Simulation summary

the SiH₄* → SiH₃* + H* reaction on CO-precovered (6.2 CO/nm²) RuSi(110) of CsCl type with Ru/Si termination (supercell area of 0.97 nm²) was studied in rev-vdW-DF2, where its Si-H separation at the saddle point for the dissociating bond equals 3.29 Å, its imaginary frequency of the transition state (magnitude, rigid slab) equals 417 cm^-1, its net Bader charge of the adsorbate at the transition state equals -0.26 e and its change in forward activation energy on including zero-point energy equals -0.05 eV.

the decomposition of chemisorbed or physisorbed SiH₂ to surface-bound SiH and H on Si/Ti-terminated Ti₅Si₃(0001) was studied in rev-vdW-DF2 (remark: the program warned about an electronic state; the barrier may be too low, as DFT didn't follow the whole path), where its Si-H separation at the saddle point for the dissociating bond equals 2.12 Å, its imaginary frequency of the transition state (magnitude, rigid slab) equals 309 cm^-1, its net Bader charge of the adsorbate at the transition state equals -0.98 e and its change in forward activation energy on including zero-point energy equals -0.07 eV.

Within rev-vdW-DF2, the reaction Si3H8* → SiH3SiHSiH3* + H* on Si-terminated NiSi2(111) precovered with 7.8 CO per nm² (1.15 nm² cell) (remark: the layer has a lower arrangement that the search missed; counts from the reactant's rearranged layer; the top may be too high, as its layer is in a higher form than the reactant's; the layer is metastable) is found to have a Si-H separation at the saddle point for the dissociating bond of 1.69 Å, an imaginary frequency of the transition state (magnitude, rigid slab) of 147 cm^-1, a net Bader charge of the adsorbate at the transition state of -0.13 e and a change in forward activation energy on including zero-point energy of -0.08 eV.

the reaction SiH4* → SiH3* + H* on Si-terminated CoSi2(111) precovered with 2.7 (Cp) per nm² (1.49 nm² cell) was studied in rev-vdW-DF2 (remark: the barrier may be too high, as the path starts above the reactants' lowest state; the layer rearranges into a higher form than its reference, and a lower one may exist; the search may have missed a lower arrangement of the layer; the saddle is mainly another motion than the bond's breaking), where its Si-H separation at the saddle point for the dissociating bond equals 1.57 Å, its imaginary frequency of the transition state (magnitude, rigid slab) equals 47 cm^-1, its net Bader charge of the adsorbate at the transition state equals 0.01 e and its change in forward activation energy on including zero-point energy equals -0.03 eV.